{"compound": "amorphous In-Ga oxide (In:Ga = 1:1)", "system": "O atom (bonded to 4 In; 3.06 Å from the defect) at an O vacancy (charge 0; the missing O was bonded to 1 In and 2 Ga; nearest metals Ga at 1.6 Å, In at 1.6 Å, Ga at 2.7 Å, Ga at 3.0 Å and In at 3.2 Å)", "method": "r2SCAN", "remark": "such values missed their lab check; a learned potential made the glass", "oxygen-17 quadrupolar coupling C_Q [MHz]": 1.51, "ηQ": 0.49}
{"compound": "amorphous InGaZnO4 of low density (4.75 g/cm³)", "system": "O atom (bonded to 1 Ga and 2 Zn at 1.83 to 2.02 Å), defect-free, quenched sample 6", "method": "r2SCAN", "remark": "such values missed their lab check; a learned potential made the glass", "oxygen-17 quadrupolar coupling C_Q [MHz]": 4.66, "ηQ": 0.48}
{"compound": "amorphous In-Ga-Zn oxide (In:Ga:Zn = 3:1:1)", "system": "O atom (bonded to 4 In; 3.10 Å from the defect) at an O vacancy (charge +2; the missing O was bonded to 2 In, 1 Ga and 1 Zn; nearest metals Zn at 2.1 Å, In at 2.5 Å, In at 2.5 Å, Ga at 2.7 Å and In at 3.5 Å)", "method": "r2SCAN", "remark": "such values missed their lab check; a learned potential made the glass; includes a lasting rearrangement of the glass", "oxygen-17 quadrupolar coupling C_Q [MHz]": 5.58, "ηQ": 0.08}
{"compound": "amorphous indium gallium zinc oxide with an atomic ratio of In:Ga:Zn = 2:1:1", "system": "O atom (bonded to 3 In and 1 Zn; 3.72 Å from the defect) at interstitial H (charge +1; as a hydroxyl; nearest metals Zn at 2.6 Å, In at 2.6 Å, In at 2.6 Å, Zn at 3.0 Å and Ga at 3.0 Å)", "method": "LAK on r2SCAN geometries", "remark": "such values missed their lab check; a learned potential made the glass", "oxygen-17 quadrupolar coupling C_Q [MHz]": 1.64}
{"compound": "amorphous In-Zn-O with In:Zn = 1:3", "system": "O atom (bonded to 3 Zn; to 4 Zn without the defect; 3.32 Å from the defect) at an O vacancy (charge 0; the missing O was bonded to 2 In and 2 Zn; nearest metals In at 1.7 Å, Zn at 2.3 Å, In at 2.5 Å, Zn at 2.6 Å and Zn at 3.1 Å)", "method": "r2SCAN", "remark": "such values missed their lab check; a learned potential made the glass; it may ionize in a larger cell; includes a lasting rearrangement of the glass", "oxygen-17 quadrupolar coupling C_Q [MHz]": 4.27, "ηQ": 0.35}
{"compound": "amorphous indium gallium zinc oxide with an atomic ratio of In:Ga:Zn = 1:2:1", "system": "O atom (bonded to 1 In, 1 Ga and 2 Zn; 3.17 Å from the defect) at an O vacancy holding one H (charge +1; as H on metal; the missing O was bonded to 1 In, 2 Ga and 1 Zn; nearest metals Zn at 1.9 Å, In at 2.0 Å, Ga at 2.4 Å, Ga at 2.9 Å and Ga at 3.2 Å)", "method": "LAK on r2SCAN geometries", "remark": "such values missed their lab check; a learned potential made the glass; includes a lasting rearrangement of the glass", "oxygen-17 quadrupolar coupling C_Q [MHz]": 2.26}
{"compound": "amorphous Ga-Zn-O with Ga:Zn = 2:1", "system": "O atom (bonded to 3 Ga at 1.85 to 1.95 Å), melt-quench model no. 1, without defects", "method": "HSE06 on r2SCAN geometries", "remark": "such values missed their lab check; a learned potential made the glass", "oxygen-17 quadrupolar coupling C_Q [MHz]": 6.60}
{"compound": "amorphous In-Ga-Zn oxide (In:Ga:Zn = 5:1:3)", "system": "O atom (bonded to 1 In and 2 Ga; 3.19 Å from the defect) at interstitial H (charge +1; as a hydroxyl; nearest metals In at 2.3 Å, In at 2.5 Å, In at 2.6 Å, Ga at 2.6 Å and In at 3.2 Å)", "method": "HSE06 on r2SCAN geometries", "remark": "such values missed their lab check; a learned potential made the glass", "oxygen-17 quadrupolar coupling C_Q [MHz]": 4.96}
{"compound": "amorphous indium gallium zinc oxide with an atomic ratio of In:Ga:Zn = 2:1:2", "system": "O atom (bonded to 2 In and 2 Zn; 2.79 Å from the defect) at an O vacancy (charge +2; the missing O was bonded to 1 Ga and 3 Zn; nearest metals Ga at 2.1 Å, Zn at 2.2 Å, Zn at 2.3 Å, Zn at 2.7 Å and Zn at 3.2 Å)", "method": "LAK on r2SCAN geometries", "remark": "such values missed their lab check; a learned potential made the glass; includes a lasting rearrangement of the glass", "oxygen-17 quadrupolar coupling C_Q [MHz]": -1.13}
{"compound": "amorphous indium gallium zinc oxide with an atomic ratio of In:Ga:Zn = 1:3:2", "system": "O atom (bonded to 2 In and 1 Ga at 1.88 to 2.18 Å), melt-quench model no. 3, without defects", "method": "HSE06 on r2SCAN geometries", "remark": "such values missed their lab check; a learned potential made the glass", "oxygen-17 quadrupolar coupling C_Q [MHz]": 4.86}
{"compound": "amorphous In-Zn-O with In:Zn = 5:1", "system": "O atom (of a hydroxyl; neighbours In at 2.20 Å (which has 6 O), In at 2.23 Å (6 O), In at 2.29 Å (6 O); H at 0.995 Å; 1.0 Å from the defect) at interstitial H (charge +1; as a hydroxyl; nearest metals In at 2.6 Å, In at 2.7 Å, In at 2.7 Å, In at 2.8 Å and In at 3.0 Å)", "method": "r2SCAN", "remark": "such values missed their lab check; a learned potential made the glass", "oxygen-17 quadrupolar coupling C_Q [MHz]": -4.19, "ηQ": 0.60}
{"compound": "am-Ga2O3", "system": "O atom (bonded to 3 Ga at 1.84 to 2.03 Å) (the higher in coupling of 2 such), melt-quench model no. 1, without defects", "method": "r2SCAN with semicore states", "remark": "such values missed their lab check; a learned potential made the glass", "oxygen-17 quadrupolar coupling C_Q [MHz]": 6.57}
{"compound": "amorphous indium gallium zinc oxide with an atomic ratio of In:Ga:Zn = 3:1:2", "system": "O atom (bonded to 3 In; to 3 In and 1 Zn without the defect; 2.46 Å from the defect) at an O vacancy holding one H (charge -1; as H on metal; the missing O was bonded to 2 In and 1 Ga; nearest metals Ga at 1.8 Å, In at 2.2 Å, In at 2.4 Å, Ga at 3.4 Å and Zn at 3.5 Å)", "method": "HSE06 on r2SCAN geometries", "remark": "such values missed their lab check; a learned potential made the glass; it may ionize in a larger cell; metals trap two of the electrons, and in HSE06 such forms are almost never as stable as charge +1", "oxygen-17 quadrupolar coupling C_Q [MHz]": 4.12}
{"compound": "amorphous In-Ga oxide (In:Ga = 3:1)", "system": "O atom (bonded to 4 In; 3.82 Å from the defect) at an O vacancy holding two H (charge +2; as one H on metal and a hydroxyl; the missing O was bonded to 1 In and 2 Ga; nearest metals Ga at 1.7 Å, Ga at 2.2 Å, In at 2.4 Å, In at 3.2 Å and Ga at 3.4 Å)", "method": "r2SCAN", "remark": "such values missed their lab check; a learned potential made the glass; includes a lasting rearrangement of the glass", "oxygen-17 quadrupolar coupling C_Q [MHz]": 1.20, "ηQ": 0.48}
{"compound": "amorphous indium gallium zinc oxide with an atomic ratio of In:Ga:Zn = 1:1:2", "system": "O atom (bonded to 1 In, 1 Ga and 2 Zn at 2.02 to 2.11 Å), melt-quench model no. 4, without defects", "method": "HSE06 on r2SCAN geometries", "remark": "such values missed their lab check; a learned potential made the glass; the sign means little, as η is near 1", "oxygen-17 quadrupolar coupling C_Q [MHz]": 3.77}
{"compound": "amorphous indium gallium zinc oxide with an atomic ratio of In:Ga:Zn = 5:1:6", "system": "O atom (bonded to 4 In at 2.07 to 2.54 Å), melt-quench model no. 1, without defects", "method": "HSE06 on r2SCAN geometries", "remark": "such values missed their lab check; a learned potential made the glass", "oxygen-17 quadrupolar coupling C_Q [MHz]": 3.89}
{"compound": "amorphous indium gallium zinc oxide with an atomic ratio of In:Ga:Zn = 2:1:3", "system": "O atom (bonded to 1 In, 2 Ga and 1 Zn; 2.77 Å from the defect) at an O vacancy holding one H (charge +1; as H on metal; the missing O was bonded to 2 In and 1 Zn; nearest metals Zn at 1.8 Å, In at 2.0 Å, In at 2.3 Å, In at 3.3 Å and Zn at 3.5 Å)", "method": "r2SCAN", "remark": "such values missed their lab check; a learned potential made the glass", "oxygen-17 quadrupolar coupling C_Q [MHz]": 4.16, "ηQ": 0.47}
{"compound": "amorphous indium gallium zinc oxide with an atomic ratio of In:Ga:Zn = 10:1:1", "system": "O atom (bonded to 1 In, 1 Ga and 1 Zn at 1.85 to 2.06 Å), melt-quench model no. 4, without defects", "method": "r2SCAN with semicore states", "remark": "such values missed their lab check; a learned potential made the glass", "oxygen-17 quadrupolar coupling C_Q [MHz]": 5.49}